InGa3As3Sb (space group R3m); DFT-PBEsol; energy of formation: -0.2 eV per atom
monoclinic Ti6In6P2N (space group C2/m); SG4 (remark: doubtful: it includes the strain energy of another functional's geometry); energy of formation: -0.7 eV per atom
GeSn2Zn3O6 (space group P4mm); r2SCAN+rVV10; energy of formation: -1.3 eV per atom
rhombohedral K4CuP2 (space group R-3m); DFT-PBEsol; energy of formation: -0.2 eV per atom
orthorhombic CdPbAsSb (space group I2_12_12_1); DFT-PBEsol; energy of formation: 0.1 eV per atom
trigonal PbSn2Se3 (space group P-3m1); RPA@r2SCAN; energy of formation: -0.5 eV per atom
orthorhombic GeMgSe2 (space group Cmc2_1); DFT-r2SCAN (remark: doubtful: it relaxed to a cell whose proportions differ from the given one's by over 8%); energy of formation: -0.7 eV per atom
monoclinic FeCo2Rh (space group C2/m); BLYP (remark: doubtful: it includes the strain energy of another functional's geometry); energy of formation: 0.1 eV per atom
rhombohedral K3TaSeTe3 (space group R3m); DFT (LDA) (remark: doubtful: it includes the strain energy of another functional's geometry); energy of formation: -0.8 eV per atom
Zr4FeCo (space group I422); MS2; energy of formation: -0.2 eV per atom
TiTe3Se (space group Ama2); SevenNet-l3i5 (machine-learned potential); energy of formation: -0.5 eV per atom
trigonal Nb2Ti3Mo4 (space group P-3m1); DFT-PBEsol; energy of formation: -0.1 eV per atom
hexagonal Mg3Y3RhAgAu (space group P-6); DFT-PBEsol; energy of formation: -0.5 eV per atom
trigonal PbSi5CGe5 (space group P3m1); DFT (LDA) (remark: doubtful: it includes the strain energy of another functional's geometry); energy of formation: 0.3 eV per atom
In3AlP3As (space group Pmm2); PET-MAD-S 1.6 (machine-learned potential); energy of formation: -0.4 eV per atom
monoclinic K2Na2CuPdS4 (space group Cm); BEEF-vdW (remark: doubtful: it includes the strain energy of another functional's geometry); energy of formation: -0.8 eV per atom